rVV10 predicts that Hf₂TiSe₃S₃ (P1, triclinic) (remark: without LO-TO splitting) has a top optical phonon of 304 cm-1. mBEEF gives Ta2NbV3Mn6 (Cmmm) (+2% biaxial strain in the (010) plane) a density of states within about 0.4 eV of the Fermi level of 0.367 states/eV per atom. PBEsol+DMFT gives dimanganese arsenide (P4/nmm, tetragonal) ([100] axis strained uniaxially by +1%) a largest lasting moment of a d shell in the paramagnet of 3.662 μB and a largest instantaneous moment of a d shell of 3.790 μB. PBEsol gives hafnium diantimonide (I4/mcm, tetragonal) (remark: doubtful) a Drude plasma energy (along c) of 1.760 eV and a resistivity times mean free path, ρλ (along c) of 63.27 10⁻¹⁶ Ω m².